{"formula": "Al0.8125In0.1875P–GaP heterointerface on a (110) GaP substrate", "xc": "HSE06 + spin-orbit coupling", "CBO (second layer relative to the first layer) [eV]": 0.558, "VBO (first layer relative to the second layer) [eV]": -0.315, "calculated E_g(first layer) [eV]": 1.975, "calculated E_g(second layer) [eV]": 2.218}
{"formula": "Co (0001)/Si3N4 (0001) (α-silicon nitride type) interface", "xc": "r2SCAN+rVV10 with HSE06 band edges", "n-type Schottky barrier height [eV]": 3.79}
{"formula": "film of Ru on GaP (100)", "xc": "r2SCAN with HSE06 band edges", "remark": "this method failed a lab check: a barrier's change between two contacts on one III–V crystal; this method failed a lab check: a barrier's change between two nitrides or other such compounds on Si or Ge", "n-type Schottky barrier height [eV]": 1.26, "p-type Schottky barrier height [eV]": 0.97}
{"formula": "Pm-3m NiAl (110)/I4_1/amd MoB (001)", "xc": "r2SCAN+rVV10", "interfacial work of separation [J/m²]": 3.83, "shortest nearest-neighbour distance across the interface [Å]": 2.02, "contact potential difference (CPD) [eV]": 0.19}